Calculated properties

crystal & symmetry & system & method & remark & result \\
\hline
product complex of the gas-phase protolysis Ru(Me-amd)2(CO)2 + CH3CH(CH3)OH → Ru(CH3CH(CH3)O)(Me-amd)(CO)2 + HMe-amd & - & singlet; HMe-amd: N,N'-dimethylacetamidine, Me-amd: N,N'-dimethylacetamidinate & ωB97M-V//ωB97X-D3(BJ) & not checked against measurements & enthalpy relative to the separated reactants at 298 K -57.3 kJ mol⁻¹ \\
bare (10$\bar{1}$0)-oriented GaN surface & - & ordered monolayer of the carboxylic acid C13H10O2 (R-COOH → RCOO* + H*, R = biphenyl-4-yl, H* on a surface anion), surface density 2.43 molecules per nm², 2 in each cell & optB88-vdW on rev-vdW-DF2 geometries & this kind of calculation missed its lab check; such changes were mostly too negative & work function shift ΔΦ on coating (vacuum-level step, excluding band bending) -1.22 eV \\
NiSi & Pnma & Ca atom occupying a Ni lattice site, rich limits from the elemental reference phases or the onset of spontaneous vacancy formation, neglecting secondary compound phases & optB86b-vdW on r2SCAN geometries & not checked against measurements & solution energy of Ca under Ni-rich conditions, relative to bulk Ca 3.98 eV; solution energy of Ca under Si-rich conditions, relative to bulk Ca 3.00 eV \\
Pt on Ti's site in amorphous Ti42Si8N50 & - & mean over sites & r²SCAN & not checked against measurements; a learned potential made the glass; some hops don't start from their lowest state; some hops differ from the host atom's; only 2 sites gave a value; sites were chosen for an easy hop of the host's atom & binding energy of the solute–V_Ti pair at neighbouring sites (positive = bound) -0.33 eV \\
HF$_2$⁻ attack on the Ge-Ge bond of GeH-Ge in water, at a corner site of a ten-atom Ge cluster capped with H that models a Ge(111) surface & - & reactants plus 3 explicit H2O, etchant conc. 1 M, direct non-adduct route & LC-ωPBE-D3(BJ)/SMD//B3LYP-D4 & this method missed its lab check; the change with temperature is unreliable; rough, as its top isn't a saddle; ωB97M-V's barriers for Ge and SiGe are far above those from measured etch rates & log10 of the per-bond transition state theory rate in s⁻¹ at 80 °C in 1 M etchant -15.3 \\
cell of 16 TiO$_2$ units in the α-PbO$_2$ structure with 1 Ti exchanged for Sc and 1 O for Cl & - & most stable of the configurations tested, unstressed, P1 space group & r2SCAN+rVV10 & not checked against measurements; the α-PbO2-type cell's phonons weren't tested & average length of the bonds to titanium 1.934 Å; effective coordination number (ECN) of titanium 5.2; average length of the bonds to scandium 2.106 Å; effective coordination number (ECN) of scandium 5.9 \\
amorphous In-Ga-Zn oxide (In:Ga:Zn = 1:4:1) & - & O atom (bonded to 3 Ga; 3.36 Å from the defect) at interstitial H (charge +1; as a hydroxyl; nearest metals Zn at 2.5 Å, Ga at 2.5 Å, Ga at 2.6 Å, Zn at 2.6 Å and Ga at 2.7 Å) & HSE06 on r2SCAN geometries & such values missed their lab check; a learned potential made the glass & ¹⁷O C_Q 6.09 MHz \\
otherwise adsorbate-free GaAs(110) slab with an applied in-plane strain of +1.5% & - & reaction CH3* + H* → CH4(g) (recombinative desorption) at two bonded surface atoms (Ga-CH3 and As-H), lateral cell area of 1.39 nm² & ωB97M-V//r2SCAN+rVV10 & not checked against measurements & E$_{rxn}$ to fully separated products -0.05 eV; surface reaction energy excluding product desorption -0.27 eV; E$_{des}$ of the gaseous product 0.22 eV \\
HfO$_2$ & Pca2$_1$ & C atom occupying an O lattice site neighboring a Si atom occupying a Hf lattice site, charge +1, spin 1/2, on the O site with 4 Hf at a mean 2.18 Å, about C1 symmetry, nucleus: C with 1 O at 1.43 Å, 1 Si at 1.85 Å and 2 Hf at 2.35 to 2.82 Å, part of the defect and with the most spin & HSE & the electron may be partly the host's own & smallest-magnitude principal component of the carbon-13 HFC tensor 19.9 MHz; middle principal component of the carbon-13 HFC tensor (ordered by magnitude) 24.9 MHz; ¹³C hyperfine tensor eigenvalue with the largest absolute value 229 MHz; core-polarization contribution to the ¹³C isotropic hyperfine coupling constant -79.6 MHz \\
zinc-blende GeSi & - & Cr atom occupying a Ge lattice site, ordered structure, charge state -1, 3 unpaired electrons, free-carrier scattering neglected, defect concentration 1 × 10²⁰ cm⁻³ & r2SCAN + T-matrix and Boltzmann transport & this method missed its lab check on dopants that give free carriers; leaves out scattering by the defect's spin or reorientation; rough, as its electronic state depends on the k-points; the real, disordered material conducts heat much less well & κ$_{lat}$ at 300 K with the defects modeled as pure mass disorder 114 W m⁻¹ K⁻¹; κ$_L$ (300 K, defect IFC perturbation only) 25.3 W m⁻¹ K⁻¹ \\
m-ZrO$_2$ & - & N atom occupying an O lattice site neighboring a Ta atom occupying a Zr lattice site, charge +1, spin 1/2, on the O site with 3 Zr at a mean 2.09 Å, about C1 symmetry, nucleus: O with 1 Ta at 2.20 Å and 3 Zr at 2.20 to 2.30 Å, 2.84 Å from the atom with the most spin & r2SCAN on HSE06 geometries & this charge is never the stable one & oxygen-17 quadrupole coupling constant (QCC) -1.74 MHz; Voronoi spin population of the atom 0.024 electrons \\
ZrSiO$_4$ & I4$_1$/amd & interstitial Au & r²SCAN & - & nearest-neighbour distance d$_{NN}$ of Au (neighbour: O), charge +4 1.97 Å; nearest-neighbour distance d$_{NN}$ of Au (neighbour: O), charge +3 1.96 Å; nearest-neighbour distance d$_{NN}$ of Au (neighbour: O), charge +2 2.02 Å; nearest-neighbour distance d$_{NN}$ of Au (neighbour: O), charge +1 2.03 Å \\
Co solute at the fcc Cu Σ5 (001) twist boundary & - & on Cu sites, solute coverage 3.13 atoms/nm² & r2SCAN + Landauer transport & this method missed its lab check on pure metals' clean boundaries; the functionals differ widely on the added resistance; what a magnetic solute adds depends strongly on the functional; may not be converged & impurity-induced excess boundary resistance (resistance × area) 0.022 fΩ m²; area-specific resistance 0.180 fΩ m²; mean electron reflection probability 16.6 %; area-normalized Landauer conductance 0.9231 ×10¹⁵ S/m² \\
alpha-quartz SiO2 & P3221 & Ge on Si's site next to Sn on Si's site, net spin 1 μB at charge -1 and 0 μB at charge -2 & r²SCAN & the same atoms are lower as another defect & ΔQ (-1/-2) 3.48 amu^½ Å; max. atomic displacement, -1/-2 0.34 Å \\
clean InN(0001)-(2×2) with In adatoms & - & reaction Zn(C2H5)2(g) → ZnC2H5* + C2H5* (dissociative adsorption; ZnC2H5 goes to the In rest atom and C2H5 to the In adatom) at an adatom and the nearest rest atom (bare In and bare In), lateral cell area of 1.30 nm² & r2SCAN+rVV10 & an electron probably moves on adsorption; its electronic state is in doubt; the surface has already gained unpaired spins & zero-point vibrational energy (ZPVE) correction to the adsorption energy of the reactant before it reacts -0.04 eV \\
aqueous Si-N bond cleavage of SiF$_2$-NH in the SiF$_2$NH(SiH$_2$NH)$_3$ ring (silicon nitride cluster model) by HF with H$_3$O⁺ & - & 3 additional explicit water molecules, 1 M preassociated etchant, associative pathway & ωB97M-V/C-PCM//B3LYP-D4 & this method missed its lab check; no saddle was found, so a constrained structure stands in for it & free energy at 25 °C of the third activated complex (cleavage of the Si-N bond) with the separated reactants taken as zero -10.9 kJ mol⁻¹ \\
InGaZnO$_4$ & P2/m & Al atom occupying a Ga lattice site neighboring an O self-interstitial, Ga and Zn ordered in rows, charge -2, C1 symmetry, further mode above the host's phonon bands: the 2nd highest of 4, largest on an O with 2 Ga and 1 Zn as neighbours & r²SCAN & the structure may be metastable in r2SCAN & harm. freq. 769 1/cm \\
individual Fe atom on a free-standing 1H-WSe$_2$ monolayer in which O occupies one Se site of the upper Se plane & - & at its adsorption site for approach from above & r2SCAN+rVV10 & - & Fe Bader charge 0.53 e; Hirshfeld spin moment of Fe 3.63 Bohr magnetons; total magnetisation 4 Bohr magnetons; d$_{min}$(Fe–O) 2.04 Å; d$_{min}$(Fe–Se) 2.46 Å; d$_{min}$(Fe–W) 2.72 Å \\
initially clean Si(111)-(2×2) adatom–rest-atom surface after adsorption of 15.6 Br atoms per nm² & - & A = 1.53 nm² per surface cell & r2SCAN+rVV10 & a rebuilt layer, which a real surface needn't reach; from a provisional projection & mean Br-Si ICOHP for added Br bonded to 1 Si -6.11 eV; ICOBI bond index of the Br–Si bonds, averaged over added Br with Si coordination number 1 0.88 \\
aqueous cleavage of the Si-C bond of Si(OH)2-CH2 in the ring Si(OH)2CH2(SiH2CH2) (a cluster model of SiC or SiCO) by HF & - & 3 extra explicit H2O, [etchant] = 1 M, associative pathway & ωB97M-V/C-PCM//B3LYP-D4 & this method missed its lab check; the change with temperature is unreliable & log10 of the per-bond transition state theory rate in s⁻¹ at 80 °C in 1 M etchant -4.7 \\
In-substituted polar orthorhombic ZrO$_2$ with In on 6.25% of cation sites and 1.56% of the O sites vacant to compensate it & - & (001) thin film, in-plane biaxial strain +2%, one Zr$_{30}$In$_2$O$_{63}$ quasirandom supercell, homogeneous ferroelectric switching with the path passing through the tetragonal polymorph & LDA & not checked against measurements; the tetragonal structure is no minimum here, so the path may pass by others & polarization switching barrier 31.7 meV per formula unit; energy of the polarization-reversed state with respect to the starting state, for a fixed dopant arrangement 2.7 meV per formula unit; P$_s$ along c (ΔP/2) 46.4 μC cm⁻² \\
ScN & Fm$\bar{3}$m & [111] tensile deformation with full transverse and shear relaxation & r²SCAN & past the first instability in r2SCAN & stiffness of the softest long-wavelength acoustic mode at a tensile strain of 10% 65.4 GPa; stiffness of the softest long-wavelength acoustic mode at a tensile strain of 12.5% 43.6 GPa; stiffness of the softest long-wavelength acoustic mode at a tensile strain of 20% -15.6 GPa; stiffness of the softest long-wavelength acoustic mode at a tensile strain of 32.5% -89.8 GPa \\
Fe cluster with 5 atoms on Rh(111) & - & most favorable adsorption geometry found, cluster unreacted with the surface & r2SCAN+rVV10 & this method missed its lab check; the slab's magnetism may be an artefact; its magnetic state differs between methods & energy released per atom when isolated adatoms aggregate into the cluster (positive if exothermic) 0.25 eV; dissociation energy for loss of one atom as an isolated adatom 0.39 eV; energy per metal atom referenced to the bulk phase of the metal 0.36 eV; cluster binding energy per atom with respect to atoms in vacuum (> 0 if bound) 4.53 eV; energy required to break up into separate 3- and 2-atom clusters on the surface 0.63 eV \\
amorphous Ga-Zn-O with Ga:Zn = 1:1 & - & O atom (bonded to 2 Ga and 1 Zn; to 2 Ga and 2 Zn without the defect; 3.11 Å from the defect) at interstitial H (charge +1; as a hydroxyl; nearest metals Ga at 2.4 Å, Zn at 2.6 Å, Zn at 2.9 Å, Ga at 3.2 Å and Zn at 3.2 Å) & r²SCAN & not checked against measurements; a learned potential made the glass; includes a lasting rearrangement of the glass; without the cell's charged background, about 0.2 eV higher per unit of positive charge; with the core hole its sign may differ & O 1s BE shift (initial state only) vs. mean O BE of the defect-free film 0.05 eV; defect-induced initial-state shift in the O 1s binding energy of the same atom -0.05 eV \\
Al$_2$O$_3$ (amorphous, 7.2 surface OH per nm²) & - & O atom (bonded to H and P; donating an H bond to O) of intact adsorbed BuPO3H2, areal coverage of 0.45 per square nanometer & r2SCAN ΔSCF on r2SCAN+rVV10 geometries & not checked against measurements; one small patch, and a learned potential made the glass; the surface is metastable, as it has a lower form & core-level O 1s binding-energy shift (relative to O bonded to H and P in gaseous BuPO3H2) -1.49 eV; initial-state part of the O 1s shift (relative to O bonded to H and P in gaseous BuPO3H2) -0.26 eV; final-state (screening) part of the O 1s shift (relative to O bonded to H and P in gaseous BuPO3H2) -1.23 eV \\
product complex of the gas-phase ligand exchange SiF4 + Al(N(CH3)2)3 → SiF3N(CH3)2 + Al(N(CH3)2)2F & - & singlet spin state & ωB97M-V//ωB97X-D3(BJ) & not checked against measurements & enthalpy relative to the separated reactants at 298 K -154.9 kJ mol⁻¹ \\
paraguanajuatite (Bi$_2$Se$_3$) & - & La atom occupying a Bi lattice site & DD-RSH-CAM & this method missed its lab check & single stable charge state of the dopant 0.00 e \\
TaN & P$\bar{6}$m2 & Sc atom occupying a Ta lattice site, rich limits from the elemental reference phases or the onset of spontaneous vacancy formation, neglecting secondary compound phases & r²SCAN & not checked against measurements & solution energy of Sc under Ta-rich conditions, relative to bulk Sc -0.07 eV; solution energy of Sc under N-rich conditions, relative to bulk Sc -2.72 eV \\
hydroxylated (0001) slab of hexagonal La$_2$O$_3$ (OH coverage: 10.0 nm⁻²) & - & O atom (in CHO2; bonded to C, and to La of the surface; accepting 3 H bonds from O) of reacted HCOOH (split into CHO2 (on La) and H (on O)), areal coverage of 0.83 per square nanometer & r2SCAN ΔSCF on r2SCAN+rVV10 geometries & its lab check passed, but had no case like this; one of several forms of this termination; the surface is metastable, as it has a lower form; the substrate's O line converged slowly; other products may be lower & O 1s CLS in the initial-state approximation, relative to the substrate peak 1.50 eV \\
amorphous Ga-Zn oxide (Ga:Zn = 2:1) & - & O atom (bonded to 2 Ga and 1 Zn; 2.43 Å from the defect) at an O vacancy with one H 2.0 Å away (charge -1; as H on metal; the missing O was bonded to 2 Ga and 2 Zn; the metals nearest to the vacant site are Ga at 1.5 Å, Zn at 1.6 Å, Ga at 2.0 Å, Zn at 2.7 Å and Zn at 2.8 Å) & r²SCAN & such values missed their lab check; a learned potential made the glass; metals trap two of the electrons & ¹⁷O C_Q -2.73 MHz; asymmetry parameter of the nuclear quadrupole interaction 0.89 \\
H adatom on the Ir(111) surface with an initial CO areal density of 3.9 nm⁻² & - & lateral cell area: 1.03 nm² & r2SCAN+rVV10//rev-vdW-DF2 & the same calculation in rev-vdW-DF2 missed its lab check on clean surfaces & ΔE$_{form}$, H$_2$(g) reference -0.50 eV; adsorption energy difference from the bare surface (positive if weaker) 0.12 eV \\
normal Si-Si bond close to the SiO$_2$/Si$_{0.25}$Ge$_{0.75}$(001) interface, with the Si$_{0.25}$Ge$_{0.75}$ relaxed & - & 0.7 Å into the Si0.25Ge0.75 from interface 2, total charge 0, reaction: Si-Si + NH3 → Si-NH2 + H-Si & r²SCAN & one path at one site in one model; an end point may not be fully relaxed; not checked against measurements & E$_{TS}$ − E$_{FS}$ 2.11 eV \\